With DFT (PBEsol), we obtain for V₂Li₂SeS₅ (space group #1) (remark: doubtful: it relaxed to a cell whose proportions differ from the given one's by over 8%) a K0 of 20 GPa. Calculations on Sc2Ga3N5 (space group Imm2) with PET-OMat-S (machine-learned potential) yield an atomic volume of 12.9 Å³ per atom. With r2SCAN meta-GGA, we obtain for MgAg3 (space group P63/mmc) an electron-phonon resistivity at 300 K of 3.4 μΩ·cm. Calculations on InGeS₃ (space group #12) with optB86b-vdW (remark: doubtful: it includes the strain energy of another functional's geometry) yield an enthalpy of formation of -0.48 eV/atom. With DFT-LDA, we obtain for ScTaO4 (space group I-4m2) (-2.25% uniaxial strain along [001], other dimensions held) (remark: without LO-TO splitting) a maximum zone-center phonon frequency (no LO-TO splitting) of 703 cm-1. With r2SCAN meta-GGA, we obtain for CoPdNi2 (space group R3m) (+2.4% biaxial strain in the (0001) plane) a magnetization M of 0.93 μB per atom. Calculations on Na2HOCl (space group P4mm) with RPA@r²SCAN yield an enthalpy of formation of -1.73 eV/atom. With DFT (PBEsol), we obtain for TaSrNO₂ (space group #46) a frequency of the lowest Γ-point optical mode (negative values denote imaginary frequencies) of -95.10 cm-1. Calculations on CsRbInGaO4 (space group I-4) (at 6 GPa) with r2SCAN meta-GGA yield a total (electronic + ionic) dielectric constant of 9.0. Calculations on SrCo2P2 (space group P3221) (on the lattice of SrIr2P2) with r2SCAN meta-GGA (remark: doubtful: the gap is so narrow that the bands may be crossed or inverted) yield a calculated minimum direct energy gap of 0.230 eV. Calculations on Al2PBi (space group Pmc21) with PET-OMAD-S (machine-learned potential) yield a frequency of the lowest Γ-point optical mode (negative values denote imaginary frequencies) of 37.28 cm-1, a directionally averaged lattice thermal conductivity κL at room temperature of 11.49 W m⁻¹ K⁻¹ and an isotropic average of the lattice thermal conductivity tensor at room temperature in the absence of isotopic disorder of 11.49 W m⁻¹ K⁻¹. With rigid-ion Morse (force field), we obtain for ZrZn₆O₈ (space group #225) an atomic volume of 10.4 Å³ per atom. Calculations on K₃Cs₅S₂Se₂ (space group #8) (-1.2% axial strain in the [100] direction) with DFT (PBEsol) yield a frequency of the lowest Γ-point optical mode (negative values denote imaginary frequencies) of 34.05 cm-1, a one-third of the trace of the high-frequency dielectric tensor of 3.555 and an isotropically averaged refractive index n(λ → ∞) of 1.885. With DFT-LDA, we obtain for Bi₂Ag₃K₃ (space group #166) an atomic volume of 28.8 Å³ per atom. Calculations on Rb₂ZnMgF₆ (space group #225) with r2SCAN meta-GGA yield a total (electronic + ionic) dielectric constant of 6.5. Calculations on GaIn₂YN₄ (space group #25) with DFT (PBEsol) yield an atomic volume of 14.9 Å³ per atom.